First-principles data

* ordered LaSe₀.₇₅S₁.₂₅ in P1, no. 1: MS1 (remark: doubtful: it includes the strain energy of another functional's geometry) mixing energy relative to LaSe₂ and LaS₂ in the P21/c structure 7.470 meV atom⁻¹
* ordered LaSe₀.₅S₁.₅ in Pc, no. 7: PBEsol mixing energy relative to LaSe₂ and LaS₂ in the P21/c structure -5.706 meV atom⁻¹